crystal & space group & functional & calculated density [g cm⁻³] & average nearest-neighbor distance ⟨d$_{NN}$⟩ [angstrom] & experiment \\
\hline
CdGeAs$_{2}$ & Pmn2$_{1}$ & DFT-PBE & 5.211 & 2.487 & CdGeAs2 (chalcopyrite, I-42d): density 5.6 g/cm³ (pycnometric) \\